Calculated properties

- α-cristobalite SiO2(101) with 4.9 single silanols per nm², reaction O-H* + NiCp2 → O-Ni(C5H5)* + CpH (first ligand exchange), 1.63 nm² cell: r2SCAN+rVV10 d_Ni-O (new bond, final state) 1.79 Å